Simulation summary

Q: What does WC give for HfO<sub>8</sub>TiZr<sub>2</sub> (space group I-42m) (+2.25% (001) biaxial strain)?
A: The calculated E<sub>g</sub> is 3.34 eV.

Task: estimate the DFT (r2SCAN) result for CuPb<sub>3</sub>Se<sub>2</sub>Te<sub>2</sub> (space group Pm).
Answer: calculated E<sub>g</sub> 0.00 eV

Task: estimate the PBE0@PBE result for zinc-blende CdS (space group F-43m).
Answer: calculated E<sub>g</sub> 2.75 eV
Experiment gives CdS (F-43m) a band gap of 2.41 eV (cubic).

Q: What does HSE06@PBE give for BC<sub>2</sub>N (space group P222<sub>1</sub>) (-1% [001] uniaxial strain)?
A: The calculated E<sub>g</sub> is 3.28 eV.
Experimentally, unstrained BC2N (phase not stated) has a band gap of 2.0 eV.

Q: What does DFT (r2SCAN) give for In3P2As (space group Imm2)?
A: The calculated E<sub>g</sub> is 0.69 eV.

Task: estimate the DFT (PBEsol) result for Co<sub>2</sub>Ge<sub>6</sub>Ni (space group P-3m1) (using the Co<sub>2</sub>NiSi<sub>6</sub> cell parameters).
Answer: calculated E<sub>g</sub> 0.00 eV

Q: What does DFT-LDA give for Fe4SnSi3 (space group R3)?
A: The calculated E<sub>g</sub> is 0.00 eV.

Q: What does HSE06@PBE give for Mo<sub>2</sub>S<sub>6</sub>W (space group Cm) (-1.5% [010] uniaxial strain)?
A: The calculated E<sub>g</sub> is 1.32 eV.

Q: What does DFT-LDA give for As<sub>3</sub>Bi<sub>2</sub>Cl<sub>3</sub>Sc<sub>2</sub> (space group C2/m)?
A: The calculated E<sub>g</sub> is 0.00 eV.

Q: What does vdW-DF-C09 give for gallium sesquiselenide (Ga<sub>2</sub>Se<sub>3</sub>) (space group R-3m)?
A: The calculated E<sub>g</sub> is 0.00 eV.
Experiment gives Ga2Se3 (β, Cc) a band gap of 2.04 eV (77 K, indirect, electroabsorption).

Q: What does DFT (PBE) give for CaCu5-type Co<sub>5</sub>La (+1.5% (0001) biaxial strain, out-of-plane dimension fixed)?
A: The calculated E<sub>g</sub> is 0.00 eV.

Q: What does HSE06@PBE give for Cl<sub>6</sub>InLiRb<sub>2</sub> (space group P4/mmm)?
A: The calculated E<sub>g</sub> is 2.42 eV.